Simulation summary

We ran r2SCAN+U+rVV10 on MnInO(AsO4) in P1 and found that its D_calc is 5.36 g/cm3 and its energy above the convex hull of competing phases is 4 meV per atom. When Ni4PSe2 in P-3m1 is calculated with r2SCAN+rVV10, the D_calc is 6.58 g/cm3 and the E_coh is 4.50 eV per atom.